compound, system, theory, remark, result
single-silanol-terminated (101) surface of α-cristobalite SiO2 with a hydroxyl density of 4.9 nm⁻², "etch step (*NH)Si(CH3)3 + H2O(g) → *NH2 + Si(CH3)3(OH)(g) (H2O breaking the last Si-N back bond), 1.63 nm² cell", RPBE//r²SCAN+rVV10, r2SCAN+rVV10 missed its lab check on barriers; a lower path may exist, activation barrier (from the adsorbed state) 1.30 eV; transition-state energy (relative to the separated reactants) 1.08 eV; reverse barrier (from the adsorbed products) 1.42 eV
"Si(100)-(2×1), with one Cl on each dimer atom", "etch step (*Si)SiCl3 + Br(g) → *Si• + SiBrCl3(g) (Br• breaking the last Si-Si back bond; once the site has reacted with 2 Cl2), 1.18 nm² cell", HSE06-D3(BJ)//r²SCAN+rVV10 with a ωB97M-V cluster correction, r2SCAN+rVV10 missed its lab check on barriers; a lower path may exist; includes the strain of a crowded layer; semilocal DFT tends to lower or remove radicals' barriers, activation barrier (from the adsorbed state) 0.82 eV
"H-Ge(100) surface (2×1, 1 H on each dimer atom)", "etch step (*Ge)2Ge(OH)2 + H2O(g) → (*Ge)Ge(OH)3 + *GeH (H2O breaking the Ge-Ge back bond; once the site has reacted with 1 H2O), 1.28 nm² cell", RPBE//r²SCAN+rVV10, r2SCAN+rVV10 missed its lab check on barriers, activation barrier (from the adsorbed state) 1.66 eV; transition-state energy (relative to the separated reactants) 1.44 eV; reverse barrier 0.75 eV
(0001)-oriented β-Si3N4 covered by NH2 and NH species at respective areal densities of 6.0 and 6.0 per nm², "etch step (*N)2(*NH)SiCl + HF(g) → (*N)2SiClF···*NH2 (HF adding across the Si-N back bond (to *NH)), 1.50 nm² cell", rev-vdW-DF2//r²SCAN+rVV10, r2SCAN+rVV10 missed its lab check on barriers; a higher saddle may lie on the way, activation barrier (from the adsorbed state) 1.53 eV